amorphous InGaZnO<sub>4</sub> generated with a cooling rate of 3 K/ps, O atom (bonded to 1 Ga and 3 Zn; to 2 Ga and 2 Zn without the defect; 2.49 Å from the defect) at an O vacancy holding one H (charge -1; as H on metal; the missing O was bonded to 2 Ga and 2 Zn; nearest metals Zn at 1.3 Å, Zn at 1.6 Å, Ga at 2.3 Å, In at 2.8 Å and Ga at 3.2 Å) by LAK on r2SCAN geometries (remark: such values missed their lab check; a learned potential made the glass; it may ionize in a larger cell; metals trap two of the electrons, and in HSE06 such forms are almost never as stable as charge +1) -> ¹⁷O quadrupolar coupling constant C_Q 3.22 MHz